Formula & Space group & System & Functional & Result \\
\hline
RhPt2 & I4/mmm, No. 139 & (102) face & r2SCAN+rVV10 & surface energy 2.39 J/m² \\
Ir16Be8Si8H & Immm, No. 71 & nonmagnetic calculation & r2SCAN meta-GGA & density 14.62 g/cm³; cohesive energy 6.19 eV/atom; states at Fermi level 0.261 per eV per atom \\
La3GeTe2 & C2/m, No. 12 & - & r2SCAN+rVV10 & bulk modulus 59 GPa \\
CaScHf3N5 & P63mc & (0001) surface & r2SCAN meta-GGA & surface energy 1.55 J/m² \\